Compound, Space group, Theory, Result
Mg2AgGa2, P4/mbm, r2SCAN, visible light transmittance of a 10 nm film 15 %; width of the hyperbolic frequency range 0.00 eV; avg. Im ε_inter for λ from 800 to 2500 nm 27
Ca2TaN3, Cmce, r2SCAN, E(VB) − E(VB−1) 0.15 eV